{"formula": "ZnCeRbTe3", "sg": "#63", "xc": "r²SCAN+rVV10", "magnetic moment [μB/atom]": 0.0}
{"formula": "CeRbTe2", "sg": "#166", "xc": "r²SCAN+rVV10", "magnetic moment [μB/atom]": 0.0}
{"formula": "Fe2Sb3Se", "sg": "#6", "xc": "r²SCAN", "magnetic moment [μB/atom]": 0.0}
{"formula": "Mn4CaO8", "sg": "#166", "xc": "r²SCAN+U", "magnetic moment [μB/atom]": 0.3}
{"formula": "Co6Y12Sr", "sg": "#204", "xc": "r²SCAN", "magnetic moment [μB/atom]": 0.1}
{"formula": "RuBr4F6", "sg": "#14", "xc": "r²SCAN+rVV10", "magnetic moment [μB/atom]": 0.0}
{"formula": "VCuZn6", "sg": "Amm2", "xc": "r²SCAN", "magnetic moment [μB/atom]": 0.0}
{"formula": "ZnCuCoMn", "sg": "#216", "xc": "r²SCAN", "magnetic moment [μB/atom]": 1.3}
{"formula": "In2CoGeO6", "sg": "#146", "xc": "r²SCAN+U", "magnetic moment [μB/atom]": 0.0}
{"formula": "Co2NbZr", "sg": "#11", "xc": "r²SCAN", "magnetic moment [μB/atom]": 0.0}
{"formula": "Mo3U2Ge4", "sg": "#14", "xc": "r²SCAN", "magnetic moment [μB/atom]": 0.5}
{"formula": "K6CoF8", "sg": "R-3m", "xc": "r²SCAN+U", "magnetic moment [μB/atom]": 0.2}
{"formula": "GaMnSr2O5", "sg": "#46", "xc": "r²SCAN+U", "magnetic moment [μB/atom]": 0.0}
{"formula": "FeScC", "sg": "#12", "xc": "r²SCAN", "magnetic moment [μB/atom]": 0.0}
{"formula": "VSc3C4", "sg": "#71", "xc": "r²SCAN", "magnetic moment [μB/atom]": 0.0}
{"formula": "RhYF7", "sg": "#14", "xc": "r²SCAN", "magnetic moment [μB/atom]": 0.0}
{"formula": "C10H12MnN2O8S2", "sg": "#14", "xc": "r²SCAN+rVV10", "magnetic moment [μB/atom]": 0.1}
{"formula": "CaIrF6·2H2O", "sg": "P21/c", "xc": "r²SCAN", "magnetic moment [μB/atom]": 0.0}
{"formula": "Ti3Cu4Ga4", "sg": "Immm", "xc": "r²SCAN", "magnetic moment [μB/atom]": 0.0}
{"formula": "FeRh3", "sg": "P63/mmc", "xc": "r²SCAN", "magnetic moment [μB/atom]": 0.0}
{"formula": "FeAg2F5", "sg": "#71", "xc": "r²SCAN+U", "magnetic moment [μB/atom]": 0.0}
{"formula": "MgMnRh4Al2", "sg": "P4/mmm", "xc": "r²SCAN", "magnetic moment [μB/atom]": 0.0}
{"formula": "Mn2ScB4", "sg": "#71", "xc": "r²SCAN", "magnetic moment [μB/atom]": 0.0}
{"formula": "MnCrTe4", "sg": "P2/m", "xc": "r²SCAN+rVV10", "magnetic moment [μB/atom]": 0.0}
{"formula": "PuYCaO6", "sg": "#163", "xc": "r²SCAN", "magnetic moment [μB/atom]": 0.1}
{"formula": "PuCe3K4Se8", "sg": "#166", "xc": "r²SCAN+rVV10", "magnetic moment [μB/atom]": 0.0}
{"formula": "ZnRh2Sc6", "sg": "#71", "xc": "r²SCAN", "magnetic moment [μB/atom]": 0.0}
{"formula": "Ir5Rh4Co2", "sg": "#12", "xc": "r²SCAN", "magnetic moment [μB/atom]": 0.0}
{"formula": "Gd2AlGe2", "sg": "C2/c", "xc": "r²SCAN", "magnetic moment [μB/atom]": 3.0}
{"formula": "Li5Ni4CoO10", "sg": "C2/m", "xc": "r²SCAN+U", "magnetic moment [μB/atom]": 0.2}
{"formula": "Cu2NiTi3P6O24", "sg": "#1", "xc": "r²SCAN+U", "magnetic moment [μB/atom]": 0.0}
{"formula": "Eu2SrSbI3", "sg": "#123", "xc": "r²SCAN+rVV10", "magnetic moment [μB/atom]": 2.0}